DFT results

r2SCAN+rVV10//rev-vdW-DF2 run on reaction MoCp2Cl2* + Al(CH3)2* → MoCp2Cl* + Al(CH3)2Cl* on Mo(110) (remark: this method puts whole depositions too far uphill) finished: reaction energy (each species adsorbed separately) = -3.05 eV